MoAl12 [Im-3, cubic] was studied in r²SCAN+SOC (remark: doubtful), where its density of electronic states g(E) within roughly 0.4 eV on either side of the Fermi level equals 0.299 states/eV per atom.
Within DFT (PBEsol), La5RuTe4 [I4/m] is found to have an average volume per atom of 31.7 Å^3/atom.
The (10-10) facet of CuIn [P6/mmm, hexagonal] (10.7 Å film) was studied in BEEF-vdW (remark: doubtful), where its density of electronic states g(E) within roughly 0.2 eV on either side of the Fermi level equals 0.432 states/eV per atom.
The (110) surface of Ti2ZnAl [P4/mmm] (3.9 Å film) was studied in DFT (r2SCAN), where its density of electronic states g(E) within roughly 0.2 eV on either side of the Fermi level equals 1.598 states/eV per atom.